Computed values

| Crystal | Space group | Case | expt. | Functional | Remark | Result |
|---|---|---|---|---|---|---|
| hexagonal SnC | P6$_{3}$mc | neutral Sn monovacancy (V$_\text{Sn}$) (site 1 of 2), cell size N$_{atoms}$ = 32 | - | HSEsol | doubtful: the moment doesn't fit the electron count, so bands are partly filled on this k-mesh | theoretical HOMO-LUMO energy gap ΔE$_{HL}$ 0.000 eV; cell spin magnetic moment 1.498 μB; largest atomic spin magnetic moment 0.402 μB |
| triclinic ZrHf$_{7}$CN$_{7}$ | P1 | neutral N monovacancy (V$_\text{N}$) (site 5 of 7), relative to the pure elements, supercell of 32 atoms | - | r²SCAN | doubtful: it includes the strain energy of another functional's geometry | ΔE$_{f}$ 3.7 eV |
| rhombohedral ordered Mg$_{0.5}$Zn$_{0.5}$SnO$_{3}$ | R3 | neutral Sn monovacancy (V$_\text{Sn}$) (site 2 of 2), relative to the pure elements, supercell of 40 atoms | - | WC | doubtful: it includes the strain energy of another functional's geometry | ΔE$_{f}$ 9.9 eV |
| tetragonal Ni$_{4}$Mn | I4/mmm | (110) surface plane, 5.1-Å-thick slab | - | GGA-PBEsol | doubtful | density of electronic states g(E) within roughly 0.2 eV on either side of the Fermi level 2.337 states/eV per atom |
| delafossite CuYO$_{2}$ | R$\bar{3}$m | Mg incorporated on the Cu sublattice (Mg$_\text{Cu}$), 1-in-7 replacement | - | GGA-PBE | - | cell spin magnetic moment 0.983 μB; largest atomic spin magnetic moment 0.061 μB |
| monoclinic AlGa$_{3}$In$_{2}$SbAs$_{5}$ | Cm | - | - | vdW-DF | doubtful: it includes the strain energy of another functional's geometry | E$_{form}$ -0.2 eV per atom |
| rhombohedral Sb$_{2}$Se$_{2}$Te | R$\bar{3}$m | isolated sheet, 3 layers thick | - | HSE03 | - | E$_{vac}$ − E$_{VBM}$ 5.2 eV |
| orthorhombic ordered Ga$_{0.5}$Al$_{0.5}$As | Pmn2$_{1}$ | Sn incorporated on the Al sublattice (Sn$_\text{Al}$), 1-in-8 replacement | - | GGA-PBE | - | unit-cell parameter a 4.091 Å; cell length b 7.079 Å; lattice parameter c 6.712 Å; average bond length at the dopant site (4 nearest neighbors) 2.676 Å; relative variation of the volume per atom 2.188 % |
| cubic ordered Si$_{0.5}$Sn$_{0.5}$ | F$\bar{4}$3m | - | - | HSE06 | - | theoretical largest energy gap near the Fermi level 1.117 eV; theoretical HOMO-LUMO energy gap ΔE$_{HL}$ 1.117 eV |
| tetragonal Bi$_{2}$OS$_{2}$ | P4/nmm | isolated sheet, 1-layer | - | PBE+D3 | - | energy of cleavage 0.7 J/m2 |
| tetragonal ordered W$_{0.25}$Mo$_{0.75}$ | P4/mmm | (110) surface plane, 4.4-Å-thick slab | - | GGA-PBEsol | - | density of electronic states g(E) within roughly 0.2 eV on either side of the Fermi level 1.027 states/eV per atom |
| monoclinic Li$_{4}$H$_{8}$O$_{4}$I$_{2}$BrCl | Pm | - | - | MACE-MPA-0 (machine-learned potential) | - | incompressibility 20 GPa |
| orthorhombic PtZrSi | Pnma | (010) surface plane, 7.8-Å-thick slab | - | r²SCAN | doubtful: it includes the strain energy of another functional's geometry | surface energy γ 2.4 J/m2 |
| trigonal CuAl$_{2}$ | P$\bar{3}$m1 | Ag incorporated on the Cu sublattice (Ag$_\text{Cu}$), +2% (0001) biaxial strain ({111} of the parent cubic lattice), 1 out of 9 replaced | - | GGA-PBEsol | - | substitutional energy 0.2 eV |
| ScInAl2N4 | P3m1 | (11-20) surface, 8.3 Å film | - | HSE06 | - | theoretical band gap E$_{g}$ 2.5 eV |
| trigonal ordered W$_{0.5}$Mo$_{0.5}$N | P3m1 | (11$\bar{2}$0) surface plane, 5.9-Å-thick slab | - | GGA-PBE | - | electron affinity 4.1 eV |
| monoclinic ordered Hf$_{0.25}$Ti$_{0.75}$O$_{2}$ | Cm | Bi incorporated on the Ti sublattice (Bi$_\text{Ti}$) (site 1 of 3), 1-in-9 replacement | - | SevenNet-l3i5+D3(BJ) (machine-learned potential) | - | substitutional energy 6.6 eV |
| tetragonal TiSrO$_{3}$ | I4/mcm | - | TiSrO3 (Pm-3m): formation enthalpy = -3.46 eV/atom | GGA-PBE | doubtful: it includes the strain energy of another functional's geometry | E$_{form}$ -3.2 eV per atom |
| Ni2MnFe | P4/mmm | (110) surface, 5.6 Å film | - | LDA | doubtful: it includes the strain energy of another functional's geometry | surface energy γ 2.8 J/m2 |
| monoclinic ordered Ga$_{0.8}$Al$_{0.2}$P$_{0.2}$As$_{0.8}$ | Cm | (010) surface plane, 7.9-Å-thick slab | - | LDA | - | electron affinity 4.2 eV |
| hexagonal Nb$_{5}$TaN$_{6}$ | P$\bar{6}$2m | - | - | GGA-PBEsol | - | E$_{form}$ -1.4 eV per atom |
| trigonal ordered SnSe$_{1.75}$S$_{0.25}$ | P3m1 | - | - | rVV10 | - | atomic volume 27 Å³/atom |
| monoclinic TiGe$_{2}$O$_{6}$ | C2 | (001) surface plane, 11.7-Å-thick slab | - | HSE06 | - | electron affinity 3.7 eV |
| L12 AuAg$_{3}$ | - | - | - | MACE-MPA-0 (machine-learned potential) | - | G$_{H}$ 27.19 GPa; VRH Young's modulus 74.22 GPa; maximum zone-centre vibrational frequency of the computational cell 143.6 cm^-1; ΔE$_{mix}$ vs. Fm$\bar{3}$m Ag and Fm$\bar{3}$m Au -42.72 meV/atom; polycrystalline Poisson's ratio ν (Hill average) 0.365; longitudinal wave velocity of the polycrystalline aggregate 3.259 km/s |